Calculated properties

compound; space group; system; theory; remark; S at carrier concentration 1e+18 cm⁻³ and T = 600 K [μV/K]; S at carrier concentration 1e+19 cm⁻³ and T = 600 K [μV/K]; S at carrier concentration 1e+20 cm⁻³ and T = 600 K [μV/K]; S at carrier concentration 1e+21 cm⁻³ and T = 600 K [μV/K]
Hg2GeSiP4; I-4; holes; r2SCAN + spin-orbit coupling; The undoped crystal's own electrons and holes change the coefficient by 10 μV/K or more up to 10¹⁸ per cm³ at 900 K, and the second set's often at heavier doping and lower temperature too. Those values hang on the gap, and on giving electrons and holes the same relaxation time. r2SCAN usually makes a gap too narrow. HSE06 gives these bands a gap of 1.43 eV; 578; 386; 221; 101
ThB2O5; C2/c; holes; HSE06 + spin-orbit coupling; -; 761; 563; 366; 173
Ba2SnTe3; C2/c; electrons; r2SCAN + spin-orbit coupling; -; -628; -430; -238; -86
SnTaF7; P21/m; electrons; HSE06 + spin-orbit coupling; -; -755; -557; -360; -174